Compound, Symmetry, Case, Functional, Remark, Result
AlGaSe₃, R3c, "(112̄0) slab, d_slab = 12.9 Å", TASK, "doubtful: the cells may differ in a second way, such as a distortion that only some of them made, so their differences needn't come from the stated change", IP 6.52 eV
Al₂La₃O₉Ti, Cmmm, "neutral vacancy on the La sublattice (site 2 of 2), supercell size: 30 atoms, reference: pure elements", r2SCAN+D3(BJ)-ATM, doubtful: it includes the strain energy of another functional's geometry, energy of formation 6.35 eV
Ru2O5, C2/c, "P substituting for O (site 2 of 3), 1 in 20", DFT-r2SCAN, -, energy of substitution -0.38 eV
N₈Si₃Sn₃, Imm2, -, SevenNet-l3i5+D3(BJ) (machine-learned potential), -, cell volume per atom 10.9 Å³/atom
rock-salt lead polonide, -, "(110) slab, d_slab = 11.6 Å", DFT-HSE06, doubtful: it includes the strain energy of another functional's geometry, specific surface energy 0.35 J/m^2
iron chromium sulfide, C2/m, "(001) slab, d_slab = 10.2 Å", DFT-r2SCAN, -, specific surface energy 0.52 J/m^2
clinopyroxene FeGe₂NaO₆, -, "(001) slab, d_slab = 10.5 Å", MS1, not the ground state; doubtful: it includes the strain energy of another functional's geometry, specific surface energy 1.10 J/m^2
MgPdZnZr, F4̄3m, "neutral vacancy on the Mg sublattice, 32-site supercell", DFT-r2SCAN, -, density of states within about 0.4 eV of the Fermi energy 0.489 states/eV per atom
F₆InMnV, P312, "(112̄0) slab, d_slab = 5.5 Å", DFT-r2SCAN, -, mean nearest-neighbor separation 1.945 Å; slab thickness between the outermost nuclei 5.652 Å; shortest nearest-neighbor distance 1.842 Å
MoS₆SnW, Cm, -, GLLB-SC, doubtful, electron effective mass 1.26 m₀
rubidium hexafluorohafnate, P3̄m1, -, DFT-r2SCAN, -, enthalpy of formation -3.75 eV/atom
LaScCu2Ni2, P-3m1, -, vdW-DF-cx, doubtful: it includes the strain energy of another functional's geometry, mixing energy relative to LaScCu₄ and LaScNi₄ in the P6/mmm structure -7.563 meV/atom